Q: What does DFT-PBEsol give for LaYAl₂O₆ (R32)?
A: The lattice parameter a is 5.309 angstrom and the unit-cell parameter c is 12.85 angstrom.

Q: What does DFT-PBEsol give for the (110) surface of zinc-blende GaP (F-43m) (5.8 Å film)?
A: The EA is 5.1 eV.
When the (110) surface of GaP (F-43m) is measured, the electron affinity is 3.45 eV (single crystal, (110) face, cleaved surface, approximate preliminary value, photoemission).

Q: What does DFT (LDA) give for AgGaBr₄ (C2/m)?
A: The harmonic average of the effective mass of holes over crystal directions is 1.020 mₑ.

Q: What does DFT-PBEsol give for a neutral Hf monovacancy (site 1 of 2) in GeHf₃O₈ (C2) (24-site supercell, all Δμ = 0 relative to the elemental phases) (remark: doubtful: it includes the strain energy of another functional's geometry)?
A: The ΔEf is 16.6 eV.

Q: What does PW91 give for the (1 0 0) face of ferroelectric orthorhombic zirconia (film thickness 7.9 Å)?
A: The EA is 3.7 eV.
Experiment gives ZrO2 (phase not stated) an electron affinity of 2.5 eV.

Q: What does DFT-PBEsol give for the (0 1 0) face of PdCuSn₂ (Pnnm) (film thickness 7.0 Å)?
A: The work function is 4.2 eV.

Task: estimate the PET-OMat-S (machine-learned potential) result for NbMnN (I4₁md) (remark: doubtful: it relaxed to a cell whose proportions differ from the given one's by over 8%).
Answer: Voigt–Reuss–Hill shear modulus 59.81 GPa, polycrystalline Young's modulus (Hill) 154.0 GPa, elastic stiffness c11 358.9 GPa, elastic stiffness c12 140.3 GPa, elastic stiffness c13 74.23 GPa and elastic stiffness c33 88.32 GPa

Q: What does DFT-PBE give for the (1 0 0) face of Ni₆SiSe₂ (I4mm) (film thickness 7.1 Å)?
A: The work function is 4.5 eV.

Q: What does DFT-PBEsol give for HfZrSi₂Se₂ (Imma)?
A: The average volume per atom is 18 Å³/atom.

Q: What does DFT-PBEsol give for PdTe2 (P-3m1)?
A: The lattice parameter a is 4.034 angstrom, the unit-cell parameter c is 5.086 angstrom, the ρ is 8.376 g/cm³, the mean nearest-neighbour (NN) spacing is 2.697 angstrom and the shortest interatomic distance is 2.697 angstrom.
In experiments on it, a = 4.036, c = 5.13 Å (CdI2 type, polycrystal) and the density is 8.33 g/cm³ (Cd(OH)2 (C6) type, single crystal, pycnometry).

Q: What does DFT-PBEsol give for a neutral O monovacancy (site 4 of 6) in HfZrNb₂O₈ (Pmm2) (24 atoms per supercell)?
A: The density of states N(E) averaged over approximately EF ± 0.4 eV is 0.331 states/eV per atom.

Task: estimate the DFT-PBE result for MgLa6In (Cm).
Answer: lattice parameter a 13.16 angstrom, cell length b 3.751 angstrom and unit-cell parameter c 12.38 angstrom